r2SCAN run on HfO2 (space group C2/m) finished: cohesive energy including spin-orbit coupling = 7.58 eV atom⁻¹ [measured: HfO2 (monoclinic, P21/c): cohesive energy 7.6959 eV per atom (0 K)]
r2SCAN run on Rb2PtF4 (space group P4/mmm) finished: cohesive energy including spin-orbit coupling = 3.76 eV atom⁻¹